r2SCAN+rVV10 predicts that TiSr$_2$BaS$_5$ (space group No. 140) (remark: the crystal is unstable) has a decomposition energy for release of solid S of 0.94 eV per S atom. r2SCAN+rVV10 predicts that Lu$_2$Ba$_2$S$_5$ (space group No. 63) (remark: the crystal is unstable) has a decomposition energy for release of solid S of 3.05 eV per S atom. r²SCAN predicts that TlInS$_2$ (thallium indium disulfide) (space group No. 166) has a decomposition energy for release of solid S of 1.33 eV per S atom and a mass fraction released as S in the first step of 2.4 %. r²SCAN predicts that GaIn$_3$S$_4$ (space group No. 11) (remark: the crystal is unstable) has a decomposition energy for release of solid S of 1.34 eV per S atom. r2SCAN+rVV10 gives WTa$_2$SnS$_6$ (space group No. 182) (remark: the crystal is unstable) a decomposition energy for release of solid S of 1.02 eV per S atom. r²SCAN predicts that ZrMgS$_2$ (space group No. 194) (remark: the crystal is unstable) has a decomposition energy for release of solid S of 2.93 eV per S atom. r2SCAN+rVV10 gives KLa2GaS5 (space group I4/mcm) (remark: the crystal is unstable) a decomposition energy for release of solid S of 0.86 eV per S atom. r2SCAN+rVV10 predicts that MgSc$_2$S$_4$ (magnesium scandium sulfide) (space group No. 227) has a decomposition energy for release of solid S of 1.96 eV per S atom and a mass fraction released as S in the first step of 4.6 %. r²SCAN gives RbCuS (space group P63/mmc) (remark: the crystal is unstable) a decomposition energy for release of solid S of 0.84 eV per S atom. r2SCAN+rVV10 predicts that HfGa$_2$S$_4$ (space group No. 194) has a decomposition energy for release of solid S of 1.54 eV per S atom and a mass fraction released as S in the first step of 14.4 %. r2SCAN+rVV10 gives Na$_4$P$_2$S$_6$ (sodium hexathiohypodiphosphate) (space group No. 12) a decomposition energy for release of solid S of 1.11 eV per S atom and a mass fraction released as S in the first step of 38.4 %. r2SCAN+rVV10 predicts that Sn$_2$PbRa$_2$S$_5$ (space group No. 7) (remark: the crystal is unstable) has a decomposition energy for release of solid S of 1.02 eV per S atom. r²SCAN predicts that In$_2$ZnAg$_2$S$_5$ (space group No. 8) (remark: the crystal is unstable) has a decomposition energy for release of solid S of 0.43 eV per S atom. r²SCAN gives AlInS$_2$ (space group No. 140) (remark: the crystal is unstable) a decomposition energy for release of solid S of 1.23 eV per S atom. r2SCAN+rVV10 gives VNaCs$_2$S$_4$ (space group No. 70) (remark: the crystal is unstable) a decomposition energy for release of solid S of 0.21 eV per S atom.